r²SCAN+rVV10 predicts that cubic Zr6Ni23 in Fm-3m has a mean atomic volume of 13 A^3/atom.

r²SCAN+rVV10 gives Hf3Se4 in P63/m an A({0001})/A_total from the Wulff construction of 0.0 %.

r²SCAN+DMFT at 600 K with a fixed double counting, paramagnetic predicts that L12 MnPt3 (double counting: fixed, kelvin: 600) has a paramagnetic DMFT band gap of 0.0 eV, a largest dynamically screened local magnetic moment along a single axis in the paramagnetic phase (DMFT) of 3.91 μB and a largest unscreened (instantaneous) local moment along one axis within DMFT of 4.03 μB.

r²SCANh gives Zr8O7Se9 in R3 (no spin) a formation enthalpy of -2.5 eV per atom.

r²SCAN with spin-orbit coupling gives ferroelectric LiTaO3 in R3c a VBM spin splitting (r2SCAN) of 2 meV, a conduction-band-edge spin splitting calculated with r²SCAN of 28 meV, a r2SCAN k-linear spin-splitting coefficient at the CBM of 0.31 eV Å, a r2SCAN Rashba fraction of the CBM spin texture of 0.00 % and a valley splitting at the valence band maximum (r2SCAN) of 2 meV.

r²SCAN gives rock-salt DyS a bulk modulus B of 106 GPa.

the Bethe-Salpeter equation (on r²SCAN's bands, from G0W0's gap) predicts that CaZnSi2O6 clinopyroxene (gap: G0W0) has a computed E_opt (lowest bright exciton, QP gap from G0W0) of 7.19 eV.

RPBE gives an orthorhombic ScMoSi(210) slab in Pnma (slab: large) a RPBE-calculated adsorption energy E_ads for CO of -1.861 eV.

r²SCAN+U predicts that triclinic Li2NiW2O8 in P-1 has a bulk modulus B of 126 GPa.

r²SCAN+rVV10 predicts that orthorhombic Na2PdS2 in Cmc21 has a mean atomic volume of 19 A^3/atom.

r²SCAN+rVV10 gives Cu2BeGeTe4 in I-42m a crystallographic density Dx of 5.89 g/cm^3, an energy relative to the most stable decomposition products of 32 meV per atom and a cohesive energy Ec of 3.43 eV per atom.

As measured, SnO2 (P42/mnm) has a bulk modulus of 205 GPa. r²SCAN predicts that rutile SnO2 in P42/mnm has a bulk modulus B of 207 GPa.

HSE gives K3SbTe3 in P213 a computed Eg (direct) of 2.39 eV and a computed fundamental gap including spin–orbit effects of 2.18 eV.

r²SCAN+rVV10, against HSE06's band edges gives a zirconium-on-niobium substitution in triclinic NbSe2Br2 in P-1 a deepest defect level measured from the nearest band edge of 0.50 eV, a donor energy level below the bottom of the conduction band of 1.66 eV, an acceptor level above the VBM of 1.35 eV, a defect capture barrier Eb (classical) of 1.15 eV and a photon energy at the acceptor emission maximum of 1.09 eV.

r²SCAN+rVV10 gives trigonal Sc2Te3 in P-3m1 a magnetic moment of 0.0 μB per atom.

r²SCAN+rVV10 predicts that a tetragonal CaLa2S4(100) slab in I-42d (remark: may be polar) has a γ_surf of 1.2 J/m².